Simulation summary

## A-type lanthanum oxide
rSCAN results
remark: doubtful
directional harmonic mean hole mass ⟨1/mh*⟩⁻¹: 2.021 m_e

## Ag5PS4Cl2 (Amm2)
DFT-r2SCAN results
remark: doubtful
directional harmonic mean hole mass ⟨1/mh*⟩⁻¹: 1.386 m_e

## Ga2AlP3 (P3m1)
DFT-PBE results
directional harmonic mean hole mass ⟨1/mh*⟩⁻¹: 0.249 m_e

## 2H-silicon carbide (P63mc)
DFT-PBEsol results
directional harmonic mean hole mass ⟨1/mh*⟩⁻¹: 0.733 m_e
observed: SiC (6H, P63mc): hole mass 1 m_e (single overall value)

## KLaHfTiO6 (F-43m), at 4 GPa
DFT-PBEsol results
remark: doubtful
directional harmonic mean hole mass ⟨1/mh*⟩⁻¹: 1.260 m_e

## ordered AlP0.75As0.25 (Amm2), +1% biaxial strain in the (001) plane
DFT-PBE results
directional harmonic mean hole mass ⟨1/mh*⟩⁻¹: 0.305 m_e
elastic strain energy: 1.568 meV per atom
half-trace of the in-plane stress tensor (compression negative): 1.184 GPa

## RbAgAu6S4 (Cm)
DFT-PBE results
directional harmonic mean hole mass ⟨1/mh*⟩⁻¹: 2.112 m_e

## BiSbSe2Te (P2/m)
r²SCAN+D3(BJ) results
directional harmonic mean hole mass ⟨1/mh*⟩⁻¹: 0.310 m_e

## MgO (P4/mmm)
rev-vdW-DF2 results
directional harmonic mean hole mass ⟨1/mh*⟩⁻¹: 2.647 m_e

## ScGa2AlN4 (Pm)
DFT (LDA) results
directional harmonic mean hole mass ⟨1/mh*⟩⁻¹: 1.361 m_e

## In3GaAl2N6 (Cm), -2.4% biaxial strain in the (001) plane
rev-vdW-DF2 results
directional harmonic mean hole mass ⟨1/mh*⟩⁻¹: 0.384 m_e

## CdMg2ZnS3Se (Cm), -2.4% biaxial strain in the (001) plane
GLLB-SC results
directional harmonic mean hole mass ⟨1/mh*⟩⁻¹: 0.578 m_e

## Ga2Al2AsP3 (Fmm2), +2% uniaxial strain along [010], other dimensions held
PBE+D4 results
directional harmonic mean hole mass ⟨1/mh*⟩⁻¹: 0.248 m_e
elastic strain energy: 3.795 meV per atom
applied uniaxial stress (σ > 0 for tension): 2.984 GPa

## InGa3Te4 (P3m1)
PBE+D3(BJ) results
remark: doubtful: the gap is so narrow that the bands may be inverted
directional harmonic mean hole mass ⟨1/mh*⟩⁻¹: 0.095 m_e

## ordered Ga0.75Al0.25P (R3m)
DFT-r2SCAN results
directional harmonic mean hole mass ⟨1/mh*⟩⁻¹: 0.256 m_e

## AlAsO4 (aluminum arsenate) (P3121), on the lattice of AlPO4
LAK results
remark: doubtful
directional harmonic mean hole mass ⟨1/mh*⟩⁻¹: 4.285 m_e